{"compound": "K3AcNb2O8", "space_group": "P-3m1", "method": "DFT-r2SCAN", "Nb 4d orbital occupancy per atom": 2.7, "centre of gravity of the occupied Nb 4d states with respect to the top of the valence band [eV]": -2.43, "O 2p orbital occupancy per atom": 4.9, "centre of gravity of the occupied O 2p states with respect to the top of the valence band [eV]": -1.28}
{"compound": "ordered Mg0.2Cd0.8Se", "space_group": "#160", "method": "r2SCAN+rVV10", "Cd 4d orbital occupancy per atom": 10, "centre of gravity of the occupied Cd 4d states with respect to the top of the valence band [eV]": -7.81, "Se 4p orbital occupancy per atom": 5.2, "centre of gravity of the occupied Se 4p states with respect to the top of the valence band [eV]": -1.98}
{"compound": "KAgCd2Br6", "space_group": "#15", "method": "r2SCAN+rVV10", "Br 4p orbital occupancy per atom": 5.6, "centre of gravity of the occupied Br 4p states with respect to the top of the valence band [eV]": -1.92}
{"compound": "Zr8Fe3Cu", "space_group": "#21", "method": "DFT-r2SCAN", "Zr 4d orbital occupancy per atom": 3.2, "centroid of the occupied Zr 4d PDOS (EF = 0) [eV]": -1.46, "Fe 3d orbital occupancy per atom": 6.8, "centroid of the occupied Fe 3d PDOS (EF = 0) [eV]": -2.32, "Cu 3d orbital occupancy per atom": 9.6, "centroid of the occupied Cu 3d PDOS (EF = 0) [eV]": -3.72}
{"compound": "Sr2ZnGe2O7", "space_group": "P-421m", "method": "DFT-r2SCAN", "Zn 3d orbital occupancy per atom": 9.9, "centre of gravity of the occupied Zn 3d states with respect to the top of the valence band [eV]": -3.45, "Ge 4s orbital occupancy per atom": 0.5, "centre of gravity of the occupied Ge 4s states with respect to the top of the valence band [eV]": -6.57, "Ge 4p orbital occupancy per atom": 1.0, "centre of gravity of the occupied Ge 4p states with respect to the top of the valence band [eV]": -3.61}
{"compound": "Hf9Mo4S", "space_group": "P63/mmc", "method": "DFT-r2SCAN", "Hf 5d orbital occupancy per atom": 3.0, "centroid of the occupied Hf 5d PDOS (EF = 0) [eV]": -1.91, "Mo 4d orbital occupancy per atom": 5.3, "centroid of the occupied Mo 4d PDOS (EF = 0) [eV]": -2.28, "S 3p orbital occupancy per atom": 4.5, "centroid of the occupied S 3p PDOS (EF = 0) [eV]": -6.30}
{"compound": "Ti2NbSb2", "space_group": "#36", "method": "DFT-r2SCAN", "Sb 5p orbital occupancy per atom": 3.7, "centroid of the occupied Sb 5p PDOS (EF = 0) [eV]": -3.63}
{"compound": "Sr3Pd2Pt2Ga4", "space_group": "#164", "method": "DFT-r2SCAN", "Pd 4d orbital occupancy per atom": 9.4, "centroid of the occupied Pd 4d PDOS (EF = 0) [eV]": -3.31, "Pt 5d orbital occupancy per atom": 9.2, "centroid of the occupied Pt 5d PDOS (EF = 0) [eV]": -3.32, "Ga 4s orbital occupancy per atom": 1.5, "centroid of the occupied Ga 4s PDOS (EF = 0) [eV]": -6.33}
{"compound": "C2H16N4O18P2U2", "space_group": "P-1", "method": "r2SCAN+rVV10", "N 2p orbital occupancy per atom": 2.9, "centre of gravity of the occupied N 2p states with respect to the top of the valence band [eV]": -6.76, "H 1s orbital occupancy per atom": 0.6, "centre of gravity of the occupied H 1s states with respect to the top of the valence band [eV]": -5.09, "U 6d orbital occupancy per atom": 1.7, "centre of gravity of the occupied U 6d states with respect to the top of the valence band [eV]": -3.13}
{"compound": "ordered Zr0.75Ti0.25Te", "space_group": "#31", "method": "DFT-r2SCAN", "Te 5p orbital occupancy per atom": 4.4, "centroid of the occupied Te 5p PDOS (EF = 0) [eV]": -4.24}
{"compound": "SrLaGa", "space_group": "#62", "method": "DFT-r2SCAN", "Ga 4p orbital occupancy per atom": 2.8, "centroid of the occupied Ga 4p PDOS (EF = 0) [eV]": -1.20}
{"compound": "HgSO4", "space_group": "Pmn21", "method": "DFT-r2SCAN", "Hg 5d orbital occupancy per atom": 9.9, "centre of gravity of the occupied Hg 5d states with respect to the top of the valence band [eV]": -4.57, "S 3p orbital occupancy per atom": 1.2, "centre of gravity of the occupied S 3p states with respect to the top of the valence band [eV]": -6.33, "O 2p orbital occupancy per atom": 4.9, "centre of gravity of the occupied O 2p states with respect to the top of the valence band [eV]": -3.22}
{"compound": "La3NiAl3Sn2", "space_group": "P-62m", "method": "DFT-r2SCAN", "Al 3p orbital occupancy per atom": 2.1, "centroid of the occupied Al 3p PDOS (EF = 0) [eV]": -2.78, "Sn 5s orbital occupancy per atom": 1.3, "centroid of the occupied Sn 5s PDOS (EF = 0) [eV]": -7.38, "Sn 5p orbital occupancy per atom": 2.7, "centroid of the occupied Sn 5p PDOS (EF = 0) [eV]": -2.11}
{"compound": "Mg2Rh5ZnAs2", "space_group": "#127", "method": "DFT-r2SCAN", "Rh 4d orbital occupancy per atom": 8.5, "centroid of the occupied Rh 4d PDOS (EF = 0) [eV]": -2.70, "Zn 3d orbital occupancy per atom": 10, "centroid of the occupied Zn 3d PDOS (EF = 0) [eV]": -7.24, "As 4s orbital occupancy per atom": 1.6, "centroid of the occupied As 4s PDOS (EF = 0) [eV]": -13.06}
{"compound": "Ag7Zn2Sn2", "space_group": "#8", "method": "DFT-r2SCAN", "Sn 5p orbital occupancy per atom": 3.4, "centroid of the occupied Sn 5p PDOS (EF = 0) [eV]": -3.25}
{"compound": "Li5PaS5", "space_group": "C2/m", "method": "DFT-r2SCAN", "Pa 6d orbital occupancy per atom": 2.9, "Pa 5f orbital occupancy per atom": 1.7, "centre of gravity of the occupied Pa 5f states with respect to the top of the valence band [eV]": -1.15, "S 3p orbital occupancy per atom": 4.9, "centre of gravity of the occupied S 3p states with respect to the top of the valence band [eV]": -1.64}
{"compound": "La9InGe3S21", "space_group": "#146", "method": "DFT-r2SCAN", "Ge 4s orbital occupancy per atom": 1.2, "centre of gravity of the occupied Ge 4s states with respect to the top of the valence band [eV]": -9.80, "Ge 4p orbital occupancy per atom": 2.2, "S 3p orbital occupancy per atom": 4.7, "centre of gravity of the occupied S 3p states with respect to the top of the valence band [eV]": -1.86}
{"compound": "defect stannite zinc thiogallate", "method": "DFT-r2SCAN", "Zn 3d orbital occupancy per atom": 10, "centre of gravity of the occupied Zn 3d states with respect to the top of the valence band [eV]": -6.12, "Ga 4s orbital occupancy per atom": 1.0, "centre of gravity of the occupied Ga 4s states with respect to the top of the valence band [eV]": -7.53, "Ga 4p orbital occupancy per atom": 1.7, "S 3p orbital occupancy per atom": 4.7}
{"compound": "C10H12N2O", "space_group": "#2", "method": "r2SCAN+rVV10", "N 2p orbital occupancy per atom": 3.5, "centre of gravity of the occupied N 2p states with respect to the top of the valence band [eV]": -5.24}
{"compound": "YMgGaSn", "space_group": "#47", "method": "DFT-r2SCAN", "Y 4d orbital occupancy per atom": 2.5, "centroid of the occupied Y 4d PDOS (EF = 0) [eV]": -2.34, "Ga 4s orbital occupancy per atom": 1.4, "centroid of the occupied Ga 4s PDOS (EF = 0) [eV]": -6.03, "Ga 4p orbital occupancy per atom": 2.3, "centroid of the occupied Ga 4p PDOS (EF = 0) [eV]": -2.63}
{"compound": "Mn3NiAs4", "space_group": "P2/m", "method": "DFT-r2SCAN", "As 4p orbital occupancy per atom": 3.9, "centroid of the occupied As 4p PDOS (EF = 0) [eV]": -3.78}
{"compound": "Ga4Bi", "space_group": "#74", "method": "DFT-r2SCAN", "Ga 4s orbital occupancy per atom": 1.2, "centroid of the occupied Ga 4s PDOS (EF = 0) [eV]": -5.52, "Ga 4p orbital occupancy per atom": 1.8, "centroid of the occupied Ga 4p PDOS (EF = 0) [eV]": -4.11, "Bi 6s orbital occupancy per atom": 1.8, "centroid of the occupied Bi 6s PDOS (EF = 0) [eV]": -10.56}
{"compound": "C12H24B2F8GdNa5O21", "space_group": "#155", "method": "r2SCAN+rVV10", "F 2p orbital occupancy per atom": 5.6, "centre of gravity of the occupied F 2p states with respect to the top of the valence band [eV]": -4.08}
{"compound": "SrAlSbO5", "space_group": "#15", "method": "DFT-r2SCAN", "O 2p orbital occupancy per atom": 5.2, "centre of gravity of the occupied O 2p states with respect to the top of the valence band [eV]": -2.01}
{"compound": "Ca2MoNi3P4", "space_group": "P-4m2", "method": "DFT-r2SCAN", "Mo 4d orbital occupancy per atom": 5.7, "centroid of the occupied Mo 4d PDOS (EF = 0) [eV]": -2.70, "Ni 3d orbital occupancy per atom": 8.9, "centroid of the occupied Ni 3d PDOS (EF = 0) [eV]": -2.52, "P 3p orbital occupancy per atom": 3.9, "centroid of the occupied P 3p PDOS (EF = 0) [eV]": -4.53}
{"compound": "Na3Ti2O2(PO4)2F", "space_group": "#42", "method": "DFT-r2SCAN", "Ti 3d orbital occupancy per atom": 2.0, "centre of gravity of the occupied Ti 3d states with respect to the top of the valence band [eV]": -2.69, "P 3p orbital occupancy per atom": 1.0, "centre of gravity of the occupied P 3p states with respect to the top of the valence band [eV]": -5.10, "O 2p orbital occupancy per atom": 5.0, "centre of gravity of the occupied O 2p states with respect to the top of the valence band [eV]": -2.45}
{"compound": "Yb2NCl3", "space_group": "#2", "method": "DFT-r2SCAN", "Yb 5d orbital occupancy per atom": 1.1, "centre of gravity of the occupied Yb 5d states with respect to the top of the valence band [eV]": -5.07, "Yb 4f orbital occupancy per atom": 13.7, "centre of gravity of the occupied Yb 4f states with respect to the top of the valence band [eV]": -0.49, "N 2p orbital occupancy per atom": 3.7, "centre of gravity of the occupied N 2p states with respect to the top of the valence band [eV]": -4.69}
{"compound": "V5Ge3", "space_group": "#193", "method": "DFT-r2SCAN", "V 3d orbital occupancy per atom": 4.0, "centroid of the occupied V 3d PDOS (EF = 0) [eV]": -1.80, "Ge 4s orbital occupancy per atom": 1.4, "centroid of the occupied Ge 4s PDOS (EF = 0) [eV]": -9.60, "Ge 4p orbital occupancy per atom": 3.2, "centroid of the occupied Ge 4p PDOS (EF = 0) [eV]": -3.70}
{"compound": "Yb2O2(CO3)", "space_group": "#63", "method": "DFT-r2SCAN", "Yb 5d orbital occupancy per atom": 1.2, "centre of gravity of the occupied Yb 5d states with respect to the top of the valence band [eV]": -3.31, "Yb 4f orbital occupancy per atom": 13.1, "centre of gravity of the occupied Yb 4f states with respect to the top of the valence band [eV]": -1.42, "C 2p orbital occupancy per atom": 1.4, "centre of gravity of the occupied C 2p states with respect to the top of the valence band [eV]": -7.05}
{"compound": "InGeF7", "space_group": "#4", "method": "DFT-r2SCAN", "In 5s orbital occupancy per atom": 0.4, "centre of gravity of the occupied In 5s states with respect to the top of the valence band [eV]": -5.01, "In 5p orbital occupancy per atom": 0.5, "centre of gravity of the occupied In 5p states with respect to the top of the valence band [eV]": -3.33, "Ge 4s orbital occupancy per atom": 0.5, "centre of gravity of the occupied Ge 4s states with respect to the top of the valence band [eV]": -7.09}
{"compound": "Y4SnPS2", "space_group": "P2/m", "method": "DFT-r2SCAN", "Y 4d orbital occupancy per atom": 2.0, "Sn 5s orbital occupancy per atom": 1.3, "centroid of the occupied Sn 5s PDOS (EF = 0) [eV]": -7.52, "Sn 5p orbital occupancy per atom": 3.1, "centroid of the occupied Sn 5p PDOS (EF = 0) [eV]": -1.78, "P 3p orbital occupancy per atom": 4.0}
{"compound": "Ba6Sr10Ca", "space_group": "P-31m", "method": "DFT-r2SCAN", "Ba 5p orbital occupancy per atom": 6.0, "centroid of the occupied Ba 5p PDOS (EF = 0) [eV]": -14.57}